| Compound | Symmetry | Method | Remark | Density of states within about 0.2 eV of the Fermi level [states/eV per atom] |
|---|---|---|---|---|
| TiSbSe2Te2 | Pm | optB88-vdW | doubtful: it relaxed to a cell whose proportions differ from the given one's by over 8% | 0.437 |